Computed values

[r²SCAN+rVV10 with HSE06 band edges] film of NaCl(100) [Fm-3m] on BaO(100) [Fm-3m]: band offset VBM(NaCl) − VBM(BaO) = -2.11 eV, band offset CBM(NaCl) − CBM(BaO) = 1.35 eV